Formula  Case  Method  Remark  Projectile nearest-neighbour distance after 35.9 fs [Å]  Projectile nearest-neighbour distance after 45.7 fs [Å]  Projectile nearest-neighbour distance after 74.6 fs [Å]  Projectile nearest-neighbour distance after 116 fs [Å]  Projectile nearest-neighbour distance after 143.8 fs [Å]  Projectile nearest-neighbour distance after 184.7 fs [Å]
pristine Si0.5Ge0.5(100) in the p(2×2) asymmetric-dimer configuration  one impact of a neutral 25 eV Ar atom, θ = 0° from the surface normal, impact parameter b = 0.80 Å (Ge, top layer) and 1.81 Å (Ge, depth 1.5 Å), T_slab = 0 K, depth = 0 at the topmost host atom, negative above  r²SCAN molecular dynamics  one trajectory, not a mean  2.02  2.93  2.16  2.97  3.24  4.22